Calculated properties

[PBEsol] YGe2NbO8 (I-4): bulk elastic modulus = 205 GPa
[vdW-DF2] Mg3Cd3Se5Te (P3m1): bulk elastic modulus = 38 GPa
[MACE-MPA-0+D3(BJ) (machine-learned potential)] Be₂CuGaSe₄ (I4̄2m, No. 121): bulk elastic modulus = 78 GPa
[PET-OMAD-S (machine-learned potential)] HgZn2Te3 (P3m1): bulk elastic modulus = 46 GPa
[HSEsol] Mo₃Ru₂Ni (P6̄m2, No. 187): bulk elastic modulus = 307 GPa
[SevenNet-l3i5 (machine-learned potential)] Ta₂HfW₅ (P4̄m2, No. 115): bulk elastic modulus = 260 GPa
[PBEsol] MgRh₂NiC (P4/mmm, No. 123): bulk elastic modulus = 215 GPa
[PBEsol] Sr2PdPtAs2 (Pc): bulk elastic modulus = 82 GPa
[PBEsol] SrMgCu₂Ag₂ (P3̄m1, No. 164): bulk elastic modulus = 60 GPa
[LDA] ordered InSb₀.₇₅As₀.₂₅ (Pm3̄m, No. 221): bulk elastic modulus = 63 GPa
[MACE-MPA-0 (machine-learned potential)] Ti₂W₃C₅ (Amm2, No. 38): bulk elastic modulus = 353 GPa
[PBEsol] HfAu₄ (I4/m, No. 87): bulk elastic modulus = 177 GPa